Computed values

## Ga2AlAs2Bi [P3m1]
GGA-PBEsol results
Hill shear modulus: 26.80 GPa
Young's modulus (Voigt–Reuss–Hill average): 69.43 GPa
c11: 91.62 GPa
c12: 41.61 GPa
c13: 31.72 GPa
c33: 116.6 GPa

## La2Zr2Se7 [Fd-3m]
SevenNet-l3i5 (machine-learned potential) results
Hill shear modulus: 22.04 GPa
Young's modulus (Voigt–Reuss–Hill average): 59.58 GPa
c11: 99.28 GPa
c12: 50.74 GPa
c44: 20.67 GPa
polycrystalline Poisson's ratio ν (Hill average): 0.352